Calculated properties

ScGaN2 in Pmc21
functional: r²SCAN
density: 4.63 g/cm³
energy above competing phases: 200 meV/atom
cohesive energy: 5.33 eV/atom

HfGeTe4 in Cmc21
functional: rev-vdW-DF2
density: 7.17 g/cm³
energy above competing phases: -5 meV/atom
experimental value: density 7.35 g/cm³ (orthorhombic, 113 K, X-ray density)

Bi16FeSn15O56 in P-1
functional: r²SCAN
density: 8.37 g/cm³

HfZr15O32 in P1
functional: r²SCAN
density: 6.04 g/cm³
energy above competing phases: 0 meV/atom
cohesive energy: 7.55 eV/atom

Sr3Ni2In3 in C2/m
functional: r²SCAN
density: 5.54 g/cm³
energy above competing phases: 41 meV/atom
cohesive energy: 3.12 eV/atom
states at Fermi level: 0.48 per eV per atom

RhZr23N12 in Pmm2, no spin
functional: r²SCAN
density: 6.85 g/cm³
cohesive energy: 6.70 eV/atom
states at Fermi level: 0.432 per eV per atom

Bi2Sn2O7 in Cc
functional: r²SCAN
density: 8.25 g/cm³
energy above competing phases: -31 meV/atom
cohesive energy: 4.45 eV/atom

Bi4MgTe7 in P-3m1
functional: r²SCAN+rVV10
density: 7.22 g/cm³
energy above competing phases: 4 meV/atom
cohesive energy: 2.85 eV/atom

chalcopyrite LiInSe2
functional: r²SCAN
density: 4.41 g/cm³
energy above competing phases: -72 meV/atom
cohesive energy: 3.31 eV/atom
experimental value: LiInSe2 (orthorhombic, Pna21): density 4.47 g/cm³

Zr5CSb3 in P63/mcm, no spin
functional: r²SCAN
density: 7.70 g/cm³
cohesive energy: 5.72 eV/atom
states at Fermi level: 0.694 per eV per atom

Cr3Al2B4 in Immm
functional: r²SCAN
density: 5.01 g/cm³
energy above competing phases: 13 meV/atom
cohesive energy: 5.04 eV/atom
states at Fermi level: 0.18 per eV per atom

LaRh6GaGe3 in P-6m2
functional: r²SCAN
density: 10.01 g/cm³
energy above competing phases: 15 meV/atom
cohesive energy: 5.40 eV/atom
states at Fermi level: 0.40 per eV per atom

Ag32Sn7RuSe32 in Cm
functional: r²SCAN+rVV10
density: 6.63 g/cm³
energy above competing phases: 57 meV/atom
cohesive energy: 3.22 eV/atom

Y2FeAl8 in P4/mmm
functional: r²SCAN
density: 3.76 g/cm³
energy above competing phases: 36 meV/atom
cohesive energy: 4.17 eV/atom
states at Fermi level: 0.29 per eV per atom

ν-DyBO3 in P-1
functional: r²SCAN
density: 6.64 g/cm³
energy above competing phases: 17 meV/atom
experimental value: density 7.113 g/cm³ (χ-DyBO3 (triclinic), polymorph made under high pressure)

ZnMnS2 in P3m1
functional: r²SCAN+rVV10
density: 3.78 g/cm³
energy above competing phases: 18 meV/atom
cohesive energy: 3.85 eV/atom